Computed values

- gaseous [AlMe2Et]2: PBE0-D3(BJ) shortest Al-C distance, centre to ligand 1.959 Å, maximum centre–ligand Al–C bond distance 2.135 Å, partial charge on the central Al from IAO population analysis 1.06 e, q(Al) of the central atom from Bader analysis 2.34 e, spacing between the two central atoms 2.582 Å
- gaseous Al(CF3)3⁺, doublet, in loosely held pieces, cation of: tris(trifluoromethyl)aluminium: ωB97X-D3(BJ) shortest aluminum–carbon distance 2.138 Å
- gaseous AlEt3⁺, doublet, cation of: triethylaluminium: ωB97X-D3(BJ) minimum center–ligand bond length r(Al–C) 1.931 Å, center-to-ligand d_max(Al–C) 2.213 Å, θ_min(C–Al–C) 106 °, widest C–Al–C angle 145 °
- gaseous AlMe2(iPr)⁺, doublet, cation of: isopropyldimethylaluminium: ωB97X-D3(BJ) minimum center–ligand bond length r(Al–C) 1.917 Å, center-to-ligand d_max(Al–C) 2.215 Å, θ_min(C–Al–C) 108 °, widest C–Al–C angle 145 °
- gaseous AlCpMe2⁺, doublet, cation of: (cyclopentadienyl)dimethylaluminium: ωB97X-D3(BJ) minimum center–ligand bond length r(Al–C) 1.950 Å, center-to-ligand d_max(Al–C) 2.261 Å, ∠C–Al–C 93 °, smallest angle between the Al–C and Al–Cp vectors 123 °, widest angle at aluminum between carbon and a cyclopentadienyl ring centroid 144 °
- gaseous AlMe2(iBu): PBE0-D3(BJ) shortest Al-C distance, centre to ligand 1.959 Å, maximum centre–ligand Al–C bond distance 1.966 Å, partial charge on the central Al from IAO population analysis 1.15 e, q(Al) of the central atom from Bader analysis 2.29 e
- gaseous Al(EtCp)Me, name: (ethylcyclopentadienyl)(methyl)aluminium: ωB97X-D3(BJ) minimum center–ligand bond length r(Al–C) 1.996 Å, center-to-ligand d_max(Al–C) 2.396 Å, C-Al-EtCp angle 130 degrees
- gaseous AlMe2(CH2Ph): PBE0-D3(BJ) shortest Al-C distance, centre to ligand 1.955 Å, maximum centre–ligand Al–C bond distance 1.977 Å, partial charge on the central Al from IAO population analysis 1.16 e, q(Al) of the central atom from Bader analysis 2.29 e
- gaseous AlMe(nBu), name: butyl(methyl)aluminium: ωB97X-D3(BJ) minimum center–ligand bond length r(Al–C) 1.974 Å, center-to-ligand d_max(Al–C) 1.980 Å, ∠C–Al–C 118 °
- gaseous Al(MeCp)⁺, doublet, cation of: (methylcyclopentadienyl)aluminium: ωB97X-D3(BJ) minimum center–ligand bond length r(Al–C) 2.127 Å, center-to-ligand d_max(Al–C) 2.156 Å
- gaseous AlMeEt⁺, singlet, cation of: ethyl(methyl)aluminium: ωB97X-D3(BJ) minimum center–ligand bond length r(Al–C) 1.907 Å, center-to-ligand d_max(Al–C) 1.918 Å, ∠C–Al–C 178 °
- gaseous AlMe(iPr)⁻, singlet, anion of: isopropyl(methyl)aluminium: ωB97X-D3(BJ) minimum center–ligand bond length r(Al–C) 2.050 Å, center-to-ligand d_max(Al–C) 2.066 Å, ∠C–Al–C 98 °